[RPBE//rev-vdW-DF2] Ir(CH2CHCH2)3* → Ir(CH2CHCH2)2* + CH2CHCH2* on Ir(111) with 1.9 CH2CHCH2/nm² preadsorbed, lateral cell area: 1.61 nm² (remark: any barrier to entering the layer is left out): transition-state energy relative to the gas-phase reactant = 1.43 eV
[optB88-vdW//rev-vdW-DF2] CH3CH2OH* dissociation to CH2CH2OH* and H* on the Ru(0001) surface at a Cp precoverage of 1.9 nm⁻², lateral cell area: 1.59 nm² (remark: the same calculation in rev-vdW-DF2 missed its lab check on clean surfaces' barriers; any barrier to entering the layer is left out): transition-state energy relative to the gas-phase reactant = 0.10 eV